First-principles data

Calculations on perovskite-structured CaHfO₃ (coherently strained (110) film, biaxial ε∥ = 0%, P1̄ symmetry) with r2SCAN+rVV10 (remark: not checked against measurements) yield an average length of the bonds to calcium of 2.441 Å, a shortest Ca bond length of 2.325 Å, an effective coordination number (ECN) of calcium of 6.4, a max. Ca displacement from ideal site of 0.28 Å, an average length of the bonds to hafnium of 2.078 Å and a shortest Hf bond length of 2.073 Å.